{"formula": "CuGeC", "sg": "P3, no. 143", "xc": "r2SCAN", "density [g cm⁻³]": 5.53, "energy relative to the most stable decomposition products [meV per atom]": 68}
{"formula": "Cu3Ga2Sb3", "sg": "P3, no. 143", "xc": "r²SCAN+rVV10", "density [g cm⁻³]": 6.63, "energy relative to the most stable decomposition products [meV per atom]": 31, "cohesive energy of the solid [eV/atom]": 3.43, "electronic density of states at the Fermi level N(E_F) [per eV per atom]": 0.20}
{"formula": "Cr2MnGe", "sg": "P4/mmm, no. 123", "xc": "r2SCAN", "density [g cm⁻³]": 6.64, "cohesive energy of the solid [eV/atom]": 3.55, "electronic density of states at the Fermi level N(E_F) [per eV per atom]": 0.358}
{"formula": "LaNdAl2O6", "sg": "P4/nbm, no. 125", "xc": "r2SCAN", "density [g cm⁻³]": 6.69, "energy relative to the most stable decomposition products [meV per atom]": 4}
{"formula": "CuAl2SiTe6", "sg": "I-4", "xc": "r²SCAN+rVV10", "density [g cm⁻³]": 5.11, "energy relative to the most stable decomposition products [meV per atom]": 47, "cohesive energy of the solid [eV/atom]": 3.42}
{"formula": "YGe3N5", "sg": "Pna21, no. 33", "xc": "r2SCAN", "density [g cm⁻³]": 5.55, "energy relative to the most stable decomposition products [meV per atom]": 52, "cohesive energy of the solid [eV/atom]": 4.92}
{"formula": "Ga5C4", "sg": "P21/c, no. 14", "xc": "r2SCAN", "density [g cm⁻³]": 4.72, "energy relative to the most stable decomposition products [meV per atom]": 51, "cohesive energy of the solid [eV/atom]": 4.91, "electronic density of states at the Fermi level N(E_F) [per eV per atom]": 0.15}
{"formula": "FrNdHgPoTe2", "sg": "Cmcm", "xc": "r²SCAN+rVV10", "density [g cm⁻³]": 7.17}
{"formula": "NaHF2", "sg": "R-3m, no. 166", "xc": "r2SCAN", "density [g cm⁻³]": 2.21, "energy relative to the most stable decomposition products [meV per atom]": -31, "cohesive energy of the solid [eV/atom]": 3.68, "experiment": "density 2.14 g/cm³"}
{"formula": "RhPS", "sg": "Pca21, no. 29", "xc": "r2SCAN", "density [g cm⁻³]": 6.06, "energy relative to the most stable decomposition products [meV per atom]": -215, "cohesive energy of the solid [eV/atom]": 4.80, "experiment": "RhPS (pyrite type): density 6.14 g/cm³ (298 K, X-ray density)"}
{"formula": "La3AgO5", "sg": "I4132, no. 214", "xc": "r2SCAN", "density [g cm⁻³]": 5.84, "energy relative to the most stable decomposition products [meV per atom]": 102, "cohesive energy of the solid [eV/atom]": 6.21}
{"formula": "LiPb4MnTa5S11", "sg": "R3m", "xc": "r²SCAN+rVV10", "density [g cm⁻³]": 8.05, "energy relative to the most stable decomposition products [meV per atom]": 23, "cohesive energy of the solid [eV/atom]": 5.32, "electronic density of states at the Fermi level N(E_F) [per eV per atom]": 0.24}
{"formula": "Ca2La3Ge5", "sg": "P21/c, no. 14", "xc": "r2SCAN", "density [g cm⁻³]": 5.37, "energy relative to the most stable decomposition products [meV per atom]": 95, "cohesive energy of the solid [eV/atom]": 4.33}
{"formula": "Zn2Ga2O5", "sg": "C2/m, no. 12", "xc": "r2SCAN", "density [g cm⁻³]": 6.35, "energy relative to the most stable decomposition products [meV per atom]": 68, "cohesive energy of the solid [eV/atom]": 4.40}
{"formula": "WFe2CoP2", "sg": "Pmn21, no. 31", "xc": "revTPSS", "density [g cm⁻³]": 10.33, "electronic density of states at the Fermi level N(E_F) [per eV per atom]": 0.59}
{"formula": "NiCu4P2", "sg": "Ibam, no. 72", "xc": "r²SCAN+rVV10", "density [g cm⁻³]": 7.52, "energy relative to the most stable decomposition products [meV per atom]": 58, "cohesive energy of the solid [eV/atom]": 4.21, "electronic density of states at the Fermi level N(E_F) [per eV per atom]": 0.31}
{"formula": "Ti3OsIr", "sg": "P4mm, no. 99", "xc": "r2SCAN", "density [g cm⁻³]": 11.65, "energy relative to the most stable decomposition products [meV per atom]": 14, "cohesive energy of the solid [eV/atom]": 6.64, "electronic density of states at the Fermi level N(E_F) [per eV per atom]": 0.32}
{"formula": "Au2RuO5", "sg": "Cmmm", "xc": "r2SCAN", "density [g cm⁻³]": 8.26, "energy relative to the most stable decomposition products [meV per atom]": 34, "cohesive energy of the solid [eV/atom]": 3.92}
{"formula": "RaTl2GePo4", "sg": "P-421c", "xc": "r2SCAN", "density [g cm⁻³]": 8.27, "energy relative to the most stable decomposition products [meV per atom]": 15, "cohesive energy of the solid [eV/atom]": 2.82}
{"formula": "BaIr2Al2", "sg": "I4/mmm, no. 139", "xc": "r2SCAN", "density [g cm⁻³]": 9.59, "energy relative to the most stable decomposition products [meV per atom]": 188, "cohesive energy of the solid [eV/atom]": 5.34, "electronic density of states at the Fermi level N(E_F) [per eV per atom]": 0.48}
{"formula": "Mg3NiU2Ru3SbO20", "sg": "Cmm2, no. 35", "xc": "r2SCAN", "density [g cm⁻³]": 6.61, "energy relative to the most stable decomposition products [meV per atom]": 17, "cohesive energy of the solid [eV/atom]": 5.43}
{"formula": "Hf20Zr6CoC27", "sg": "Fm-3m, no. 225", "xc": "r2SCAN", "density [g cm⁻³]": 11.08, "energy relative to the most stable decomposition products [meV per atom]": 68, "cohesive energy of the solid [eV/atom]": 7.84, "electronic density of states at the Fermi level N(E_F) [per eV per atom]": 0.14}
{"formula": "Mg2Ga2O3", "sg": "C2/m, no. 12", "xc": "r2SCAN", "density [g cm⁻³]": 4.81, "energy relative to the most stable decomposition products [meV per atom]": 74, "cohesive energy of the solid [eV/atom]": 4.66, "electronic density of states at the Fermi level N(E_F) [per eV per atom]": 0.06}
{"formula": "Zr6CO8Se2", "sg": "P-3m1, no. 164", "xc": "r²SCAN+rVV10", "density [g cm⁻³]": 6.08, "energy relative to the most stable decomposition products [meV per atom]": 104, "cohesive energy of the solid [eV/atom]": 7.21}
{"formula": "WRuIr2Pt", "sg": "C2/m, no. 12", "xc": "r2SCAN", "density [g cm⁻³]": 19.79, "energy relative to the most stable decomposition products [meV per atom]": 65, "cohesive energy of the solid [eV/atom]": 7.08, "electronic density of states at the Fermi level N(E_F) [per eV per atom]": 0.68}
{"formula": "L21 Co2ZnGe", "xc": "r2SCAN", "density [g cm⁻³]": 9.22, "energy relative to the most stable decomposition products [meV per atom]": 41, "cohesive energy of the solid [eV/atom]": 3.73, "electronic density of states at the Fermi level N(E_F) [per eV per atom]": 0.34}
{"formula": "LaMo3N5", "sg": "Cmcm, no. 63", "xc": "r2SCAN", "density [g cm⁻³]": 8.01, "energy relative to the most stable decomposition products [meV per atom]": 239, "cohesive energy of the solid [eV/atom]": 5.63, "electronic density of states at the Fermi level N(E_F) [per eV per atom]": 0.62}
{"formula": "Zr2AlSb2", "sg": "P-4c2, no. 116", "xc": "r²SCAN+rVV10", "density [g cm⁻³]": 6.25, "cohesive energy of the solid [eV/atom]": 4.61, "electronic density of states at the Fermi level N(E_F) [per eV per atom]": 0.502}
{"formula": "YZn4Ge2", "sg": "Pbam", "xc": "r2SCAN", "density [g cm⁻³]": 6.47, "energy relative to the most stable decomposition products [meV per atom]": 157, "cohesive energy of the solid [eV/atom]": 2.74, "electronic density of states at the Fermi level N(E_F) [per eV per atom]": 0.22}
{"formula": "Si3PH6", "sg": "I213, no. 199", "xc": "r2SCAN", "density [g cm⁻³]": 0.45, "energy relative to the most stable decomposition products [meV per atom]": 34, "cohesive energy of the solid [eV/atom]": 3.15}
{"formula": "Zn2InAlS5", "sg": "P3m1", "xc": "optB86b-vdW", "density [g cm⁻³]": 3.92}
{"formula": "ScIn5Al6O18", "sg": "Pmc21, no. 26", "xc": "r2SCAN", "density [g cm⁻³]": 6.10, "energy relative to the most stable decomposition products [meV per atom]": 41, "cohesive energy of the solid [eV/atom]": 5.66}